CdSn2I6 [C2/m], +1% uniaxial strain along [100]
functional: LDA
calculated direct band gap: 1.861 eV

YSc2Au3 [P4/mmm]
functional: HSE
remark: doubtful: it includes the strain energy of another functional's geometry
formation energy from the elements: -0.9 eV atom⁻¹

CuCd2As2O8 [P-1]
functional: r²SCAN+D3(BJ)
calculated bandgap energy: 1.7 eV

SbGa3P3As [R3m]
functional: LDA
calculated bandgap energy: 0.0 eV

NiSn [P63/mmc]
functional: SG4
remark: without LO-TO splitting
top zone-centre optical mode: 264 cm^-1

Ir3Si [P4/mmm]
functional: LDA
formation energy from the elements: -0.2 eV atom⁻¹
measured: Ir3Si (I4/mcm): formation enthalpy -36.7 kcal/mol (298 K)

Co3Ir3Ni2Si4 [I-42m]
functional: vdW-DF3-opt1
volume per atom: 13 Å³ per atom

CsCdGaCl6 [P312]
functional: MS-B86bl
formation energy from the elements: -1.2 eV atom⁻¹

ordered Ba1.5Sr0.5BiInS5 [Cm]
functional: r²SCAN
mean nearest-neighbour (NN) distance of barium for a coordination number of 8: 3.298 Å
mean nearest-neighbour (NN) distance of strontium for a coordination number of 8: 3.199 Å

Ti3Ni [P4/mmm]
functional: r²SCAN
volume per atom: 15 Å³ per atom

SrCo2Ge2 [I4/mmm]
functional: SevenNet-l3i5 (machine-learned potential)
lowest Γ-point phonon frequency excluding acoustic modes (imaginary reported as negative): 119.0 cm^-1

33R-SiC [R3m], -1.5% biaxial strain in the (0001) plane
functional: GGA-PBEsol
total (electronic + ionic) dielectric constant: 10
measured: unstrained SiC (6H, P63mc): static permittivity 9.6 (298 K)

Ti3MoIr2 [Cmmm]
functional: HISS
B_0: 252 GPa

Cu2Si [Fm-3m], on the lattice of Cu2Ge
functional: GGA-PBEsol
electronic density of states near the Fermi level (within about 0.2 eV): 0.389 states/eV per atom
mean Fermi velocity ⟨v_F⟩: 10.30 10⁵ m/s

TiPdAuIn [F-43m]
functional: HSE
remark: without LO-TO splitting
top zone-centre optical mode: 180 cm^-1

ordered Sn0.25Si0.75 [P-6m2]
functional: r²SCAN+rVV10
electronic density of states near the Fermi level (within about 0.2 eV): 0.097 states/eV per atom